vdW-DF2 gives a sheet of MgS₂C₂O₆F₆ [R3̄] (layer number N = 1) an E_vac − E_VBM of 8.35 eV.
DFT-r2SCAN gives the (110) surface plane of Cs₂PtF₆ (cesium hexafluoroplatinate(IV)) [Fm3̄m] (12.7 Å thick film) an E_vac − E_VBM of 6.93 eV.
DFT-HSE06 predicts that the (100) surface of Ag2TeS [Cmc21] (6.7 Å film) has an E_vac − E_VBM of 5.23 eV.
DFT-r2SCAN gives CdCu₂SiS₂Se₂ (110) [Fmm2] (11.1 Å thick film) an E_vac − E_VBM of 5.61 eV.